Computed values

Task: estimate the v2-sregTM result for tetragonal Cr3Rh4 (I4/mmm) (+3% biaxial strain in the (001) plane).
Answer: computed energy band gap 0.00 eV